DFT results

Compound	Space group	Theory	Result
B2 AuCd	-	r2SCAN	electrons per atom (filled shells, Au 5d) 9.8; band centre from the Fermi level (filled shells, Au 5d) -4.72 eV; electrons per atom (filled shells, Cd 4d) 10; band centre from the Fermi level (filled shells, Cd 4d) -9.43 eV
Ir3 Se2 Te4	#12	r2SCAN	electrons per atom (filled shells, Se 4p) 4.2; band centre from the Fermi level (filled shells, Se 4p) -4.38 eV
Cs2TeF7	C2/c	r2SCAN	electrons per atom (filled shells, Cs 5p) 6.0; band centre from the valence band top (filled shells, Cs 5p) -6.86 eV; electrons per atom (filled shells, Te 5s) 1.3; band centre from the valence band top (filled shells, Te 5s) -9.36 eV; electrons per atom (filled shells, Te 5p) 1.2; band centre from the valence band top (filled shells, Te 5p) -6.77 eV
Bi5 Sb7	#8	r²SCAN+rVV10	electrons per atom (filled shells, Sb 5p) 3.3; band centre from the Fermi level (filled shells, Sb 5p) -2.94 eV
RuPdAs6	C2/m	r2SCAN	electrons per atom (filled shells, As 4p) 3.3; band centre from the Fermi level (filled shells, As 4p) -3.76 eV
Ag1 S4 Sn1 Te1	#74	r2SCAN	electrons per atom (filled shells, Ag 4d) 9.8; band centre from the Fermi level (filled shells, Ag 4d) -4.25 eV; electrons per atom (filled shells, Sn 5s) 1.5; band centre from the Fermi level (filled shells, Sn 5s) -7.62 eV; electrons per atom (filled shells, Sn 5p) 1.9; electrons per atom (filled shells, Te 5s) 2.0
Sc2Zn2Sn	P4/mbm	r2SCAN	electrons per atom (filled shells, Sc 3d) 2.0; band centre from the Fermi level (filled shells, Sc 3d) -1.50 eV; electrons per atom (filled shells, Zn 3d) 9.9; band centre from the Fermi level (filled shells, Zn 3d) -7.60 eV; electrons per atom (filled shells, Sn 5s) 1.5; band centre from the Fermi level (filled shells, Sn 5s) -8.06 eV
LuCmSe$_3$	#63	r²SCAN+rVV10	electrons per atom (filled shells, Lu 5d) 1.9; electrons per atom (filled shells, Lu 4f) 14; band centre from the valence band top (filled shells, Lu 4f) -4.71 eV; electrons per atom (filled shells, Cm 6d) 1.9; electrons per atom (filled shells, Cm 5f) 7.1; band centre from the valence band top (filled shells, Cm 5f) -3.29 eV